DFT results

gaseous GaMe3(CO), name: carbonyltrimethylgallium by ωB97M-V//ωB97X-D3(BJ) → C 2p character of the orbital vacated on vertical ionization 75 %, Ga 4p character of the orbital vacated on vertical ionization 10 %, H 1s character of the orbital vacated on vertical ionization 7 %, C 2s character of the orbital vacated on vertical ionization 4 %, RMS radius of the orbital vacated by vertical ionization 1.9 Å
gaseous Rh(O)H⁺, quartet, cation of: hydridooxorhodium by ωB97X-D3(BJ) → Rh–O interatomic distance 1.700 Å, Rh–H interatomic distance 1.521 Å, angle H-Rh-O 88 deg